Formula  Space group  System  Functional  Remark  Theoretical energy of the lowest unoccupied state relative to the highest occupied state [eV]
W₄SSe₇  Pm, #6  v_Se× defect (site 3 of 7), 24-atom supercell  GFN1-xTB (tight binding)  doubtful: it relaxed to a cell whose proportions differ from the given one's by over 8%  0.107
Na₃AlGeSe  Cc, #9  v_Al× defect, 24-atom supercell  GGA-PBEsol  doubtful: the moment doesn't fit the electron count, so bands are partly filled on this k-mesh  0.000